According to transition-state theory on rev-vdW-DF2//r2SCAN+rVV10, the reaction [C2H3O2]* + HfCp2Cl2 → Cl* + [C2H3O2]Hf(C5H5)2Cl (HfCp2Cl2 = dichlorobis(cyclopentadienyl)hafnium) at a full inhibitor layer of acetic acid (bound by AcOH + NH2* → C2H3O2* + NH3; 4.3 per nm²), less one molecule per cell, on amorphous Si3N4 with 4.3 NH2 and 4.3 NH per nm² (1.16 nm² cell, gas at 10 Pa) (remark: not checked against measurements; its edge-sharing tetrahedra may be unusually reactive; one patch of a glass that a learned potential made; the slab has a lower form; with estimated vibrations) has a base-10 logarithm of the per-site net rate in s⁻¹ at 150 °C, assuming no competing reactions of -21.7, a base-10 logarithm of the per-site net rate in s⁻¹ at 250 °C, assuming no competing reactions of -18.1 and a base-10 logarithm of the per-site net rate in s⁻¹ at 350 °C, assuming no competing reactions of -15.5.
According to transition-state theory on optB88-vdW//r2SCAN+rVV10, the reaction HfCl4 → HfCl3* + Cl* at a full inhibitor layer of 1,3-dimethylimidazol-2-ylidene (bound by IMe → C5H7N2* + ½ H2; 3.4 per nm²) on clean tungsten (110) surface (1.48 nm² cell, gas at 10 Pa) (remark: not checked against measurements; from a constrained structure, not a true saddle; the inhibitors move aside, over an unknown barrier; the product can fall back, so it assumes a further step that takes 1 s; the top may be a constrained point on the way into the layer; with estimated vibrations) has a base-10 logarithm of the per-site net rate in s⁻¹ at 150 °C, assuming no competing reactions of -11.3, a base-10 logarithm of the per-site net rate in s⁻¹ at 250 °C, assuming no competing reactions of -11.8 and a base-10 logarithm of the per-site net rate in s⁻¹ at 350 °C, assuming no competing reactions of -12.1.
According to transition-state theory on ωB97M-V//r2SCAN+rVV10, the reaction O-H* + HfCp2Me2 → O-Hf(C5H5)2Me* + CH4 (HfCp2Me2 = bis(cyclopentadienyl)dimethylhafnium) at a full inhibitor layer of (dimethylamino)trimethylsilane (bound by SiMe3(NMe2) + H* → SiC3H9* + C2H7N; 2.8 per nm²) on amorphous SiO2 surface with an OH density of 4.1 nm⁻² (1.45 nm² cell, gas at 10 Pa) (remark: not checked against measurements; an upper limit; from a constrained structure, not a true saddle; one patch of a glass that a learned potential made; the final products' energy is unknown; the slab has a lower form; the true top may be higher; with estimated vibrations) has a base-10 logarithm of the per-site net rate in s⁻¹ at 150 °C, assuming no competing reactions of -20.7, a base-10 logarithm of the per-site net rate in s⁻¹ at 250 °C, assuming no competing reactions of -17.1 and a base-10 logarithm of the per-site net rate in s⁻¹ at 350 °C, assuming no competing reactions of -14.7.
At the transition-state theory on optB88-vdW//r2SCAN+rVV10 level, the reaction RuO4 → RuO3* + O* at a full inhibitor layer of N,N-dimethylaniline (bound by PhNMe2 → C8H10N* + ½ H2; 1.9 per nm²), less one molecule per cell, on bare Ru(0001) (1.57 nm² cell, gas at 10 Pa) (remark: not checked against measurements; an unconfirmed saddle; its electronic state is in doubt; with estimated vibrations) shows a base-10 logarithm of the per-site net rate in s⁻¹ at 150 °C, assuming no competing reactions of 4.3, a base-10 logarithm of the per-site net rate in s⁻¹ at 250 °C, assuming no competing reactions of 4.3 and a base-10 logarithm of the per-site net rate in s⁻¹ at 350 °C, assuming no competing reactions of 4.2.
At the transition-state theory on r2SCAN+rVV10 level, the reaction SiH4 → SiH3* + H* on amorphous Al2O3 surface with an OH density of 7.2 nm⁻² (1.11 nm² cell, gas at 10 Pa) (remark: this method missed its lab check on sticking probabilities; includes a surface proton's move; one patch of a glass that a learned potential made; the product can fall back, so it assumes a further step that takes 1 s; the slab has a lower form; with estimated vibrations) shows a base-10 logarithm of the per-site net rate in s⁻¹ at 150 °C, assuming no competing reactions of -16.4, a base-10 logarithm of the per-site net rate in s⁻¹ at 250 °C, assuming no competing reactions of -15.9, a base-10 logarithm of the per-site net rate in s⁻¹ at 350 °C, assuming no competing reactions of -15.6 and a base-10 logarithm of the per-site net rate in s⁻¹ at 450 °C, assuming no competing reactions of -15.3.
At the transition-state theory on rev-vdW-DF2//r2SCAN+rVV10 level, the reaction CHO2* + H2O → HCOOH + OH* at a full inhibitor layer of HCOOH (bound by HCOOH → CHO2* + ½ H2; 6.7 per nm²) on bare Cu(111) (1.48 nm² cell, gas at 10 Pa) (remark: r2SCAN+rVV10 missed its lab check on layers' densities and losses; includes a rearrangement of the surface) shows a base-10 logarithm of the per-site net rate in s⁻¹ at 150 °C, assuming no competing reactions of 2.9, a base-10 logarithm of the per-site net rate in s⁻¹ at 250 °C, assuming no competing reactions of 2.6, a base-10 logarithm of the per-site net rate in s⁻¹ at 350 °C, assuming no competing reactions of 2.3 and a base-10 logarithm of the per-site net rate in s⁻¹ at 450 °C, assuming no competing reactions of 2.1.